{"formula": "HfZrO4", "sg": "Pc, no. 7", "case": "Al-on-Zr substitution adjacent to a Ti-on-Hf substitution, polar orthorhombic phase, Hf and Zr in alternate (001) planes, charge 0, spin 1/2, about C1 symmetry, nucleus: Ti with 7 O at 1.89 to 2.60 Å, part of the defect, 3.21 Å from the atom with the most spin", "xc": "HSE06", "remark": "transition-metal guests' couplings missed their lab check; a lower, rearranged state exists", "isotropic ⁴⁷Ti hyperfine coupling a [MHz]": 0.26, "axial ⁴⁷Ti hyperfine coupling b (A∥ = a + 2b) [MHz]": -0.15}
{"formula": "Nb3Al", "sg": "Pm-3n", "case": "free-standing 1.09 nm thick (111) film, 15 atomic layers, both faces Al-terminated", "xc": "RPBE on rescaled r2SCAN geometries", "remark": "this method missed its lab check on elements' work functions", "work function [eV]": 3.83}
{"formula": "monoclinic HfO2", "sg": "P21/c, no. 14", "case": "Nb-on-Hf substitution adjacent to a Sc-on-Hf substitution, charge -1, spin 1/2, about C1 symmetry, nucleus: Nb with 7 O at 1.96 to 2.28 Å, part of the defect and with the most spin", "xc": "r2SCAN on HSE06 geometries", "remark": "not checked against measurements", "quadrupole coupling eQVzz/h of ⁹³Nb [MHz]": 120}
{"formula": "the reaction SiH3Cl* → SiH2Cl* + H* on Si-terminated NbSi2(10-12) precovered with 7.8 CH3 per nm²", "case": "1.53 nm² cell", "xc": "r2SCAN+rVV10//rev-vdW-DF2", "remark": "the same calculation in rev-vdW-DF2 missed its lab check on clean surfaces' barriers; the surface itself rearranges; the layer rearranges into a higher form than its reference, and a lower one may exist; may include a further rebuilding of the surface; any barrier to entering the layer is left out", "energy of the transition state relative to the gas-phase reactant [eV]": -0.38}
{"formula": "amorphous InZnO_x (In/Zn = 1/5)", "case": "Zn atom (bonded to 4 O at 1.93 to 2.07 Å), melt-quench model no. 6, without defects", "xc": "r2SCAN with semicore states", "remark": "such values missed their lab check; a learned potential made the glass; the sign means little, as η is near 1", "quadrupole coupling C_Q of ⁶⁷Zn [MHz]": -22.4}
{"formula": "B4 ZnO", "case": "Li-on-Zn substitution adjacent to a S-on-O substitution, lowest formation energy configuration for each q", "xc": "r2SCAN", "remark": "not checked against measurements", "lowest principal value of the elastic dipole (positive if it expands the crystal) (charge -1, Fermi level at the valence band top) [eV]": 6.0, "middle principal value of the elastic dipole (positive if it expands the crystal) (charge -1, Fermi level at the valence band top) [eV]": 6.5, "highest principal value of the elastic dipole (positive if it expands the crystal) (charge -1, Fermi level at the valence band top) [eV]": 7.2}
{"formula": "Si0.5Ge0.5(100)-(2×1), with one H on each dimer atom", "case": "etch step (*Ge)(*Si)(*SiH)GeF + HF(g) → (*Ge)(*Si)GeF2 + *SiH2 (HF breaking the Ge-Si dimer bond), at the Ge that starts bonded to F at 1.77, Si at 2.40, Si at 2.46 and Ge at 2.44 Å, whose 2.46 Å bond breaks, 1.22 nm² cell", "xc": "r2SCAN+rVV10", "remark": "one random arrangement of the alloy", "zero-point correction to the activation barrier (from the adsorbed state) [eV]": -0.09, "zero-point correction to the transition-state energy (relative to the separated reactants) [eV]": -0.02, "zero-point correction to the adsorption energy before reaction [eV]": 0.08, "zero-point correction to the reaction energy (from the separated reactants to the product) [eV]": 0.02}
{"formula": "hydroxylated β-Ga2O3(010) surface with 5.8 terminal and 5.8 bridging OH groups per nm²", "case": "N atom (in C8H24N4Ta; bonded to 2 C and Ta; one of 4 alike) of the adsorbed product of the step O-H* + Ta(NMe2)5 → O-Ta(NMe2)4* + HNMe2, areal coverage of 0.73 per square nanometer", "xc": "PBEsol ΔSCF on r2SCAN+rVV10 geometries", "remark": "its lab check passed, but had no case like this; the product may have lower forms", "core-level N 1s binding energy (from the vacuum level of the adsorbate-free surface, calibrated to one measured line) [eV]": 402.33}